{"formula": "nitrogen substituting for oxygen near the interface of amorphous HfO2 on amorphous In3GaZn2O8", "case": "at a depth of 0.5 Å in amorphous HfO2 from interface 1, with 2 Hf, 1 In and 1 Zn nearest neighbors", "xc": "HISS", "remark": "one site in one model; a metastable level in HSE06; not converged with the cell's size; the same calculation in HSE06 missed its lab check", "E(+2/-1) − EV, with EV of amorphous In3GaZn2O8 [eV]": 1.78}